Computed values

When an O atom (bonded to 4 In; 3.47 Å from the defect) at an O vacancy holding one H (charge +1; as H on metal; the missing O was bonded to 2 In and 1 Zn; nearest metals Zn at 1.9 Å, In at 2.2 Å, In at 2.5 Å, Zn at 3.2 Å and In at 3.2 Å) in a-In-Zn-O (cation ratio In:Zn = 5:1) is calculated with HSE06 on r2SCAN geometries (remark: such values missed their lab check; a learned potential made the glass), the ¹⁷O quadrupolar coupling constant C_Q is 3.75 MHz.

When an O atom (bonded to 4 Zn at 1.97 to 2.09 Å) in a-Ga-Zn-O (cation ratio Ga:Zn = 1:5) (sample 3, generated by quenching, no defect introduced) is calculated with HSE06 on r2SCAN geometries (remark: such values missed their lab check; a learned potential made the glass), the ¹⁷O quadrupolar coupling constant C_Q is 2.46 MHz.

When an O atom (bonded to 3 Ga; 3.47 Å from the defect) at an O vacancy holding two H (charge 0; as two H on metals; the missing O was bonded to 2 Ga and 1 Zn; nearest metals Ga at 1.7 Å, Ga at 1.9 Å, Zn at 2.0 Å, Ga at 3.0 Å and Ga at 3.2 Å) in a-Ga-Zn-O (cation ratio Ga:Zn = 5:1) is calculated with DFT-r2SCAN (remark: such values missed their lab check; a learned potential made the glass), the ¹⁷O quadrupolar coupling constant C_Q is 4.88 MHz and the η (EFG) is 0.60.

We ran DFT-r2SCAN on an O atom (bonded to 2 In and 2 Zn at 2.00 to 2.12 Å) in a-InGaZnO (In:Ga:Zn = 3:1:1) (sample 7, generated by quenching, no defect introduced) (remark: such values missed their lab check; a learned potential made the glass) and found that its ¹⁷O quadrupolar coupling constant C_Q is 2.11 MHz and its η (EFG) is 0.05.

When an O atom (bonded to 2 In and 2 Zn; 2.61 Å from the defect) at an O vacancy holding one H (charge +1; as H on metal; the missing O was bonded to 3 In and 1 Zn; nearest metals In at 2.0 Å, In at 2.1 Å, Zn at 2.5 Å, In at 2.6 Å and Zn at 3.2 Å) in a-InGaZnO (In:Ga:Zn = 2:1:3) is calculated with HSE06 on r2SCAN geometries (remark: such values missed their lab check; a learned potential made the glass; the sign means little, as η is near 1), the ¹⁷O quadrupolar coupling constant C_Q is -3.13 MHz.

When an O atom (bonded to 1 In and 2 Ga; 2.90 Å from the defect) at interstitial H (charge +1; as a hydroxyl; nearest metals Zn at 2.4 Å, Ga at 2.6 Å, In at 2.7 Å, Ga at 2.9 Å and Ga at 3.3 Å) in a-InGaZnO (In:Ga:Zn = 1:4:1) is calculated with LAK on r2SCAN geometries (remark: such values missed their lab check; a learned potential made the glass), the ¹⁷O quadrupolar coupling constant C_Q is 5.04 MHz.

When an O atom (bonded to 3 Ga at 1.89 to 1.94 Å) in amorphous-phase Ga2O3 (sample 6, generated by quenching, no defect introduced) is calculated with HSE06 on r2SCAN geometries (remark: such values missed their lab check; a learned potential made the glass), the ¹⁷O quadrupolar coupling constant C_Q is 6.03 MHz.

We ran HSE06 on r2SCAN geometries on an O atom (bonded to 2 Ga and 1 Zn; 3.19 Å from the defect) at interstitial H (charge +1; as a hydroxyl; nearest metals Zn at 2.3 Å, Ga at 2.6 Å, Ga at 2.6 Å, Zn at 2.6 Å and Zn at 2.7 Å) in amorphous Ga-Zn oxide (Ga:Zn = 1:1) (remark: such values missed their lab check; a learned potential made the glass) and found that its ¹⁷O quadrupolar coupling constant C_Q is 6.40 MHz.

We ran HSE06 on r2SCAN geometries on an O atom (bonded to 1 In and 2 Ga; 3.16 Å from the defect) at interstitial H (charge -1; as a hydroxyl; nearest metals Zn at 2.5 Å, Zn at 2.5 Å, Ga at 2.6 Å, Ga at 2.6 Å and Ga at 2.9 Å) in a-InGaZnO (In:Ga:Zn = 1:2:1) (remark: such values missed their lab check; a learned potential made the glass; metals trap two of the electrons, and in HSE06 such forms are almost never as stable as charge +1; includes a lasting rearrangement of the glass) and found that its ¹⁷O quadrupolar coupling constant C_Q is 6.60 MHz.

We ran HSE06 on r2SCAN geometries on an O atom (bonded to 1 In and 2 Ga; 3.16 Å from the defect) at interstitial H (charge -1; as H on metal; nearest metals In at 1.9 Å, Ga at 1.9 Å, Zn at 2.0 Å, Ga at 3.1 Å and Ga at 3.3 Å) in amorphous In-Ga-Zn oxide (In:Ga:Zn = 1:3:2) (remark: such values missed their lab check; a learned potential made the glass; usually not the lowest form at this charge) and found that its ¹⁷O quadrupolar coupling constant C_Q is 5.92 MHz.

When an O atom (bonded to 1 In, 1 Ga and 1 Zn; 2.56 Å from the defect) at interstitial H (charge -1; as H on metal; nearest metals Ga at 1.6 Å, Ga at 2.0 Å, Ga at 2.9 Å, In at 3.0 Å and Zn at 3.3 Å) in amorphous In-Ga-Zn oxide (In:Ga:Zn = 1:3:6) is calculated with LAK on r2SCAN geometries (remark: such values missed their lab check; a learned potential made the glass; usually not the lowest form at this charge), the ¹⁷O quadrupolar coupling constant C_Q is 4.67 MHz.

We ran LAK on r2SCAN geometries on an O atom (bonded to 2 Ga and 1 Zn; 3.72 Å from the defect) at interstitial H (charge -1; as a hydroxyl; nearest metals Ga at 2.4 Å, Ga at 2.4 Å, Ga at 2.6 Å, Ga at 2.9 Å and Ga at 3.0 Å) in amorphous Ga-Zn oxide (Ga:Zn = 2:1) (remark: such values missed their lab check; a learned potential made the glass; metals trap two of the electrons; includes a lasting rearrangement of the glass) and found that its ¹⁷O quadrupolar coupling constant C_Q is 5.39 MHz.

We ran LAK on r2SCAN geometries on an O atom (bonded to 1 In and 3 Ga; 2.92 Å from the defect) at an O vacancy (charge 0; the missing O was bonded to 1 In, 1 Ga and 2 Zn; nearest metals Ga at 1.3 Å, Zn at 1.8 Å, Zn at 1.9 Å, In at 2.4 Å and In at 3.3 Å) in a-InGaZnO (In:Ga:Zn = 2:3:1) (remark: such values missed their lab check; a learned potential made the glass) and found that its ¹⁷O quadrupolar coupling constant C_Q is -2.42 MHz.

When an O atom (bonded to 1 In, 1 Ga and 1 Zn; to 2 In, 1 Ga and 1 Zn without the defect; 2.86 Å from the defect) at interstitial H (charge -1; as a hydroxyl; nearest metals Ga at 2.7 Å, Zn at 2.7 Å, In at 2.8 Å, In at 3.0 Å and In at 3.2 Å) in amorphous In-Ga-Zn oxide (In:Ga:Zn = 10:1:1) is calculated with DFT-r2SCAN (remark: such values missed their lab check; a learned potential made the glass; it may ionize in a larger cell; metals trap two of the electrons, and in HSE06 such forms are almost never as stable as charge +1; includes a lasting rearrangement of the glass), the ¹⁷O quadrupolar coupling constant C_Q is 4.68 MHz and the η (EFG) is 0.32.

We ran HSE06 on r2SCAN geometries on an O atom (bonded to 1 Ga and 2 Zn; 3.15 Å from the defect) at interstitial H (charge +1; as a hydroxyl; nearest metals Zn at 2.4 Å, Zn at 2.5 Å, Zn at 2.6 Å, Zn at 3.2 Å and Zn at 3.2 Å) in a-Ga-Zn-O (cation ratio Ga:Zn = 1:2) (remark: such values missed their lab check; a learned potential made the glass) and found that its ¹⁷O quadrupolar coupling constant C_Q is 4.88 MHz.

When an O atom (bonded to 3 In and 1 Zn; 2.84 Å from the defect) at an O vacancy (charge +2; the missing O was bonded to 2 In and 2 Zn; nearest metals Zn at 2.1 Å, In at 2.2 Å, In at 2.3 Å, Zn at 2.5 Å and Ga at 2.7 Å) in amorphous phase of InGaZnO4 (3 K/ps quench) is calculated with DFT-r2SCAN (remark: such values missed their lab check; a learned potential made the glass; includes a lasting rearrangement of the glass), the ¹⁷O quadrupolar coupling constant C_Q is 1.54 MHz and the η (EFG) is 0.83.